Task: estimate the DFT (PBEsol) result for HfZr3O8 [I-42m] (+1.5% biaxial strain in the (110) plane, other dimensions held).
Answer: electron effective mass m* 0.81 m_0

Task: estimate the r2SCAN meta-GGA result for MgZnO2 [R3m] (remark: doubtful: two programs disagree under PBEsol).
Answer: Δn (ne − no) -0.031